Relaxed structures from a DFT study of interstitial Zn at the P core of the 30° Shockley partial in AlP (F-43m)

They can include metastable forms and reference structures, such as a clean host or a free molecule. Learned potentials proposed many of the starting structures, and made any amorphous part.

The defect in the dipole's cell (Al288P288Zn), relaxed in r2SCAN:
577
Lattice="20.7067 -18.9869 0.9243 19.6401 18.9869 -0.847 0 0 15.4947" pbc="T T T"
P 12.066 9.084 -0.364
Al 27.745 9.889 -0.306
P 16.6 5.922 -0.199
P 23.325 5.918 -0.172
Al 18.843 6.706 -0.168
Al 25.554 6.707 -0.226
P 18.818 9.077 -0.182
P 25.523 9.08 -0.229
Al 14.32 9.868 -0.247
Al 21.057 9.865 -0.178
P 14.345 12.242 -0.223
Al 23.296 13.028 -0.173
Al 23.393 3.548 -0.117
Al 16.665 3.554 -0.132
P 21.062 12.238 -0.143
Al 16.594 13.03 -0.15
P 16.657 15.401 -0.062
P 23.337 15.405 -0.099
Al 21.286 0.388 0.025
Al 18.906 16.206 -0.041
P 12.374 -0.397 0.134
Al 14.608 0.407 0.05
Al 25.95 -2.758 0.216
Al 12.512 -2.782 0.268
P 28.296 -6.705 0.369
Al 10.322 -5.973 0.449
P 10.291 -3.589 0.447
P 30.56 -3.473 0.36
Zn 9.441 -0.712 0.395
Al 30.541 -5.867 0.457
P 8.091 -6.734 0.572
Al 5.923 -2.778 0.687
Al 32.829 -2.722 0.793
P 6.076 -0.393 0.808
Al 3.861 0.412 0.904
P 39.797 -0.407 1.03
Al 37.579 0.396 1.091
P 32.999 -0.367 1.178
P 4.096 2.777 1.156
Al 6.362 3.556 1.218
P 6.421 5.928 1.319
Al 33.312 3.614 1.415
P 33.352 5.977 1.453
Al 8.682 6.687 1.496
P 11.02 2.725 1.628
P 31.085 2.922 1.569
Al 28.885 6.766 1.596
P 28.868 9.128 1.613
Al 10.942 9.901 1.552
Al 13.269 3.552 1.73
P 13.214 5.921 1.651
P 26.675 5.93 1.704
Al 15.465 6.708 1.725
P 15.449 9.08 1.701
Al 24.404 9.858 1.717
P 29.003 -0.42 1.846
P 17.799 2.761 1.823
P 24.514 2.759 1.824
Al 20.036 3.547 1.833
Al 26.735 3.555 1.758
P 19.967 5.916 1.775
Al 22.203 6.703 1.764
P 22.171 9.073 1.756
Al 17.695 9.867 1.753
P 17.711 12.239 1.788
P 24.394 12.228 1.753
Al 19.951 13.031 1.803
Al 24.651 0.39 1.933
P 20.008 15.405 1.886
Al 22.246 16.211 1.862
P 15.71 -0.398 2.007
P 22.427 -0.406 1.964
Al 17.938 0.395 1.966
P 18.089 -16.216 2.128
Al 20.321 -15.417 2.091
P 20.331 -3.559 2.1
Al 15.842 -2.767 2.124
Al 22.566 -2.772 2.104
P 20.391 -13.044 2.167
Al 22.63 -12.252 2.175
Al 15.938 -12.237 2.223
P 15.944 -9.868 2.246
P 22.656 -9.88 2.201
Al 18.175 -9.085 2.203
Al 24.9 -9.094 2.243
P 18.154 -6.715 2.185
P 24.894 -6.722 2.214
Al 20.389 -5.929 2.169
P 13.617 -3.561 2.209
P 27.096 -3.558 2.189
Al 29.336 -2.732 2.227
Al 11.371 0.435 2.16
Al 31.059 0.646 2.168
Al 13.671 -5.935 2.259
Al 27.139 -5.928 2.282
P 29.41 -9.91 2.379
Al 11.463 -9.09 2.36
P 11.442 -6.717 2.38
P 31.667 -6.696 2.424
Al 6.978 -5.977 2.533
Al 9.217 -2.903 2.496
Al 33.927 -5.936 2.628
P 6.986 -3.612 2.603
P 9.281 -0.553 2.623
P 33.98 -3.564 2.713
Al 36.248 -2.781 2.805
P 2.773 -0.398 2.846
Al 7.164 0.431 2.795
Al 0.549 0.403 2.91
P 36.459 -0.414 3.003
Al 34.238 0.363 3.102
P 7.506 2.762 3.167
P 34.39 2.755 3.316
Al 32.237 6.751 3.404
Al 9.802 3.471 3.494
Al 30.032 3.681 3.54
P 9.813 5.864 3.468
P 29.992 6.033 3.527
P 12.065 9.081 3.511
Al 12.06 6.695 3.566
Al 25.555 6.71 3.645
P 25.524 9.08 3.644
Al 14.316 9.87 3.627
Al 27.75 9.878 3.568
P 14.42 2.753 3.699
P 27.855 2.76 3.685
Al 16.665 3.55 3.744
P 16.598 5.918 3.676
P 23.326 5.918 3.699
Al 18.842 6.704 3.706
P 18.817 9.075 3.691
Al 21.056 9.863 3.697
P 14.337 12.247 3.652
P 21.062 12.236 3.732
Al 16.587 13.031 3.726
Al 23.295 13.027 3.705
Al 27.966 0.372 3.818
P 21.166 2.757 3.778
Al 23.392 3.548 3.753
P 16.642 15.403 3.817
P 23.337 15.404 3.782
Al 18.89 16.207 3.833
P 19.085 -0.402 3.9
P 25.743 -0.406 3.899
Al 21.305 0.389 3.886
P 21.433 -16.21 4.02
Al 23.679 -15.414 4.026
Al 19.205 -2.77 4.026
Al 14.628 0.396 3.962
Al 16.971 -15.425 4.077
P 17.04 -13.047 4.145
P 23.752 -13.041 4.112
Al 19.272 -12.253 4.11
P 19.291 -9.879 4.136
Al 21.529 -9.09 4.134
P 21.515 -6.719 4.113
Al 17.034 -5.933 4.121
Al 23.757 -5.934 4.138
P 16.979 -3.563 4.054
P 23.702 -3.564 4.061
Al 25.942 -2.765 4.095
P 12.418 -0.419 4.108
Al 26.001 -12.255 4.175
P 26.034 -9.878 4.192
Al 14.826 -9.091 4.191
P 14.805 -6.723 4.178
P 28.298 -6.7 4.242
P 30.571 -3.461 4.229
Al 12.526 -2.793 4.17
P 12.598 -9.876 4.268
Al 28.286 -9.087 4.293
Al 30.544 -5.86 4.329
Al 10.334 -5.984 4.359
P 10.324 -3.615 4.419
P 8.1 -6.745 4.451
Al 5.927 -2.786 4.577
Al 32.862 -2.75 4.654
P 6.104 -0.407 4.73
Al 3.883 0.409 4.805
Al 31.121 0.646 4.761
P 39.752 -0.404 4.899
Al 37.532 0.397 4.972
P 4.096 2.778 5.037
P 33.186 -0.428 5.069
Al 6.358 3.562 5.103
P 6.419 5.933 5.197
Al 33.335 3.618 5.276
P 33.36 5.979 5.322
Al 8.679 6.693 5.37
Al 10.94 9.903 5.424
P 10.982 2.673 5.501
P 31.126 2.902 5.454
P 13.202 5.895 5.524
Al 28.88 6.762 5.481
P 28.869 9.119 5.492
Al 13.246 3.516 5.602
Al 26.725 3.554 5.609
P 19.971 5.918 5.648
P 26.67 5.927 5.574
Al 15.454 6.695 5.598
Al 22.206 6.701 5.637
P 15.443 9.07 5.572
P 22.171 9.071 5.629
Al 17.689 9.859 5.625
Al 24.403 9.852 5.592
P 24.392 12.22 5.628
P 17.813 2.762 5.694
P 24.506 2.758 5.694
Al 20.046 3.55 5.707
P 17.705 12.232 5.658
Al 19.944 13.026 5.675
Al 22.225 16.209 5.732
P 22.408 -0.409 5.843
P 29.181 -0.355 5.752
Al 17.996 0.398 5.834
Al 24.623 0.388 5.815
P 19.993 15.4 5.754
P 15.796 -0.411 5.864
P 18.075 -16.215 6.002
Al 20.31 -15.415 5.964
P 20.386 -13.041 6.04
Al 22.626 -12.247 6.048
Al 20.388 -5.93 6.044
P 20.329 -3.561 5.976
Al 15.879 -2.78 5.995
Al 22.563 -2.774 5.979
Al 15.943 -12.236 6.095
P 15.945 -9.868 6.121
P 22.655 -9.874 6.074
Al 18.176 -9.085 6.077
Al 24.902 -9.088 6.119
P 18.155 -6.716 6.06
P 24.9 -6.713 6.089
Al 13.696 -5.965 6.129
P 13.669 -3.597 6.072
P 27.119 -3.537 6.061
Al 29.365 -2.696 6.1
Al 11.245 0.361 6.056
Al 11.48 -9.146 6.226
P 11.484 -6.796 6.234
Al 27.147 -5.912 6.155
P 29.408 -9.906 6.253
P 31.664 -6.695 6.298
Al 6.979 -5.992 6.408
Al 9.204 -2.909 6.415
Al 33.922 -5.934 6.51
P 6.977 -3.631 6.49
P 33.967 -3.562 6.608
Al 36.232 -2.773 6.687
P 2.723 -0.399 6.7
Al 7.103 0.417 6.742
Al 0.517 0.408 6.764
P 36.417 -0.403 6.907
Al 34.199 0.416 7.033
P 7.498 2.754 7.048
P 9.203 -0.592 7.082
P 34.39 2.789 7.203
P 9.809 5.867 7.337
Al 32.239 6.732 7.283
Al 9.799 3.476 7.364
Al 30.007 3.631 7.392
P 29.998 5.992 7.394
Al 12.059 6.694 7.435
P 12.063 9.081 7.382
Al 27.745 9.866 7.443
P 16.602 5.922 7.547
Al 25.554 6.699 7.521
P 25.521 9.069 7.518
Al 14.316 9.865 7.499
P 14.34 12.239 7.523
Al 27.985 0.415 7.637
P 14.436 2.755 7.562
P 27.822 2.779 7.55
Al 23.397 3.547 7.63
Al 16.674 3.556 7.611
P 23.325 5.916 7.575
Al 18.844 6.705 7.578
P 18.815 9.075 7.565
Al 21.053 9.86 7.569
P 21.053 12.231 7.605
Al 16.588 13.027 7.597
Al 23.284 13.019 7.575
P 25.765 -0.398 7.749
P 21.17 2.757 7.655
P 16.645 15.398 7.684
P 23.304 15.39 7.651
Al 18.889 16.205 7.705
P 19.09 -0.402 7.793
Al 14.708 0.401 7.781
Al 21.307 0.389 7.775
P 21.423 -16.207 7.891
Al 23.67 -15.407 7.9
P 16.988 -3.567 7.94
P 23.707 -3.559 7.935
Al 19.212 -2.77 7.907
P 12.545 -0.455 7.858
Al 16.975 -15.415 7.958
P 17.039 -13.039 8.023
P 23.747 -13.036 7.984
Al 19.271 -12.248 7.985
P 19.291 -9.875 8.012
Al 21.529 -9.087 8.009
P 21.516 -6.715 7.988
Al 17.037 -5.936 8.001
Al 23.758 -5.929 8.011
Al 12.568 -2.83 8.014
Al 25.949 -2.759 7.963
Al 25.999 -12.258 8.054
P 26.032 -9.88 8.068
Al 14.826 -9.101 8.071
P 14.811 -6.733 8.063
P 28.294 -6.702 8.116
P 30.559 -3.471 8.107
P 12.599 -9.895 8.155
Al 28.283 -9.088 8.167
Al 10.367 -6.097 8.193
Al 30.54 -5.865 8.204
P 10.41 -3.77 8.198
P 8.104 -6.763 8.321
Al 5.881 -2.795 8.437
Al 32.829 -2.72 8.539
P 5.918 -0.412 8.584
Al 3.757 0.432 8.677
P 39.765 -0.406 8.771
Al 37.557 0.398 8.834
P 33.002 -0.365 8.925
P 4.08 2.786 8.913
Al 6.36 3.547 8.982
P 6.417 5.922 9.077
Al 33.312 3.612 9.167
P 33.352 5.975 9.21
Al 8.678 6.689 9.243
P 11.034 2.712 9.346
P 31.084 2.921 9.319
Al 28.884 6.753 9.345
Al 10.94 9.901 9.297
P 9.253 -0.602 9.371
P 13.216 5.918 9.392
P 15.447 9.078 9.447
P 28.871 9.112 9.362
Al 13.276 3.547 9.464
Al 26.734 3.55 9.507
P 19.97 5.918 9.521
P 26.673 5.924 9.452
Al 15.466 6.707 9.471
Al 22.205 6.703 9.511
P 22.172 9.073 9.502
Al 17.692 9.864 9.5
Al 24.405 9.856 9.462
P 17.703 12.236 9.535
P 24.398 12.226 9.494
P 29.003 -0.419 9.596
P 17.808 2.763 9.567
P 24.513 2.757 9.573
Al 20.042 3.55 9.58
Al 19.942 13.026 9.55
P 19.984 15.398 9.632
Al 22.215 16.205 9.606
P 22.429 -0.406 9.722
Al 11.369 0.38 9.699
Al 17.976 0.398 9.719
Al 24.652 0.388 9.685
Al 20.31 -15.411 9.84
P 15.767 -0.405 9.75
P 18.079 -16.214 9.877
P 20.385 -13.039 9.915
Al 22.624 -12.247 9.924
P 22.652 -9.875 9.95
P 18.156 -6.715 9.941
Al 20.39 -5.929 9.921
P 20.334 -3.559 9.857
P 27.095 -3.557 9.938
Al 15.875 -2.774 9.871
Al 22.568 -2.772 9.856
Al 31.061 0.645 9.918
Al 15.938 -12.239 9.975
P 15.944 -9.87 10.003
Al 18.175 -9.086 9.955
Al 24.898 -9.091 9.994
P 24.892 -6.719 9.963
Al 13.693 -5.962 10.006
Al 27.137 -5.926 10.031
P 13.666 -3.592 9.956
Al 9.234 -2.917 10.039
Al 29.335 -2.732 9.975
P 29.407 -9.909 10.126
Al 11.48 -9.146 10.113
P 11.483 -6.795 10.128
P 31.666 -6.696 10.171
Al 6.985 -5.978 10.268
P 7 -3.611 10.325
Al 33.925 -5.936 10.375
Al 7.223 0.38 10.398
P 33.977 -3.564 10.461
Al 36.245 -2.781 10.555
P 2.683 -0.404 10.594
Al 0.489 0.41 10.66
P 36.456 -0.414 10.756
Al 34.236 0.363 10.853
P 7.548 2.707 10.9
P 34.387 2.755 11.069
Al 9.831 3.47 11.217
P 9.819 5.862 11.204
Al 32.238 6.751 11.167
Al 30.032 3.681 11.291
P 29.993 6.032 11.279
Al 12.066 6.698 11.306
P 12.066 9.084 11.256
Al 27.749 9.877 11.31
P 14.425 2.761 11.436
P 27.855 2.76 11.435
P 16.601 5.921 11.421
P 23.326 5.918 11.447
Al 25.555 6.709 11.392
P 18.818 9.075 11.438
P 25.524 9.079 11.39
Al 14.317 9.872 11.374
Al 21.056 9.863 11.443
P 14.336 12.248 11.4
Al 23.293 13.026 11.443
P 21.164 2.757 11.528
Al 23.39 3.547 11.502
Al 16.67 3.552 11.486
Al 18.844 6.705 11.452
P 21.061 12.235 11.475
Al 16.586 13.031 11.475
P 23.331 15.4 11.512
Al 14.612 0.4 11.645
Al 21.301 0.389 11.645
Al 27.966 0.372 11.568
P 16.64 15.403 11.567
Al 18.887 16.206 11.586
P 12.398 -0.425 11.697
P 19.08 -0.401 11.67
P 25.744 -0.405 11.651
P 21.419 -16.206 11.768
Al 16.967 -15.424 11.829
Al 23.667 -15.405 11.777
P 16.979 -3.559 11.82
P 23.703 -3.563 11.814
Al 19.205 -2.769 11.783
Al 25.942 -2.765 11.845
P 17.038 -13.046 11.898
P 23.746 -13.035 11.861
Al 19.269 -12.252 11.861
Al 25.999 -12.257 11.926
P 19.29 -9.878 11.889
P 26.034 -9.879 11.941
Al 21.527 -9.089 11.885
P 14.805 -6.72 11.945
P 21.515 -6.718 11.865
Al 17.034 -5.93 11.878
Al 23.756 -5.932 11.888
Al 12.528 -2.795 11.868
P 12.599 -9.876 12.045
Al 14.826 -9.089 11.95
Al 28.285 -9.089 12.042
P 28.298 -6.701 11.99
Al 10.337 -5.998 12.041
P 10.33 -3.631 11.999
P 30.571 -3.462 11.977
Al 30.544 -5.861 12.076
P 8.1 -6.746 12.187
Al 5.917 -2.781 12.287
Al 32.862 -2.751 12.404
P 6.059 -0.399 12.35
Al 3.852 0.413 12.492
Al 31.123 0.646 12.511
P 39.743 -0.405 12.667
Al 37.526 0.396 12.731
P 33.188 -0.43 12.822
P 4.103 2.775 12.772
Al 6.38 3.535 12.828
P 6.427 5.913 12.936
Al 33.334 3.62 13.031
P 33.36 5.982 13.082
Al 8.685 6.682 13.112
P 11.024 2.729 13.23
P 31.127 2.902 13.205
Al 28.88 6.774 13.229
P 28.867 9.133 13.24
Al 10.941 9.9 13.171
Al 13.272 3.551 13.342
P 13.216 5.921 13.268
P 26.671 5.933 13.323
Al 15.466 6.709 13.344
P 15.45 9.08 13.319
Al 24.403 9.855 13.337
P 17.801 2.762 13.443
P 24.505 2.76 13.442
Al 26.725 3.558 13.358
P 19.969 5.916 13.396
Al 22.204 6.701 13.385
P 22.171 9.071 13.376
Al 17.696 9.866 13.373
P 17.712 12.238 13.406
P 24.39 12.224 13.369
Al 19.952 13.031 13.422
P 29.183 -0.355 13.501
Al 20.038 3.546 13.455
P 20.008 15.404 13.501
Al 22.246 16.211 13.473
P 15.711 -0.397 13.612
P 22.406 -0.408 13.598
Al 11.303 0.405 13.605
Al 17.941 0.396 13.585
Al 24.622 0.39 13.566
Al 20.307 -15.414 13.715
P 20.327 -3.56 13.732
Al 15.846 -2.766 13.742
Al 22.561 -2.773 13.731
P 9.167 -0.568 13.674
P 18.073 -16.216 13.751
P 20.385 -13.041 13.79
Al 15.943 -12.233 13.848
Al 22.625 -12.246 13.799
P 22.656 -9.874 13.824
Al 18.176 -9.083 13.83
P 18.153 -6.713 13.816
P 24.902 -6.712 13.837
Al 20.387 -5.929 13.796
P 13.623 -3.561 13.822
P 27.121 -3.537 13.809
Al 29.366 -2.696 13.848
P 15.945 -9.865 13.878
Al 24.902 -9.087 13.867
Al 13.674 -5.935 13.879
Al 27.149 -5.913 13.904
Al 9.19 -2.918 13.935
P 29.41 -9.915 13.999
Al 11.465 -9.094 13.983
P 11.446 -6.723 13.99
P 31.665 -6.697 14.045
Al 6.973 -5.983 14.14
P 6.972 -3.62 14.203
Al 33.923 -5.935 14.259
Al 7.123 0.428 14.324
P 33.968 -3.563 14.358
Al 36.235 -2.775 14.439
P 2.768 -0.398 14.439
Al 0.549 0.404 14.516
P 36.42 -0.405 14.666
Al 34.201 0.414 14.786
P 7.521 2.741 14.784
P 34.393 2.786 14.952
Al 32.233 6.756 15.032
Al 9.817 3.472 15.102
Al 30.008 3.638 15.139
P 9.816 5.863 15.085
P 29.998 6.002 15.141
Al 12.064 6.698 15.183
P 14.419 2.764 15.316
P 27.824 2.783 15.298
Al 27.986 0.418 15.384
P 21.164 2.757 15.403
P 19.059 -0.4 15.536
P 25.768 -0.397 15.495
P 21.434 -16.21 15.634
Al 23.681 -15.414 15.64
Al 16.978 -15.417 15.708
P 23.752 -13.042 15.729
Al 19.274 -12.25 15.735
P 21.519 -6.717 15.736
Al 17.024 -5.927 15.748
P 16.962 -3.555 15.686
P 23.71 -3.559 15.682
Al 19.193 -2.768 15.653
P 17.043 -13.042 15.771
Al 26.004 -12.263 15.79
P 19.295 -9.877 15.76
P 26.035 -9.884 15.81
Al 14.818 -9.083 15.819
Al 21.531 -9.088 15.758
P 14.792 -6.712 15.811
Al 23.76 -5.929 15.759
P 12.586 -9.861 15.906
Al 28.285 -9.093 15.913
